## O-precovered Ru(0001) (11.8 × 10¹⁴ O cm⁻²): H₂* → 2 H*, supercell area of 1.02 nm²
r²SCAN+rVV10//rev-vdW-DF2 results
remark: not checked against measurements; a stray imaginary mode, so a lower structure may lie near
reaction energy for separately adsorbed reactants and products: -0.42 eV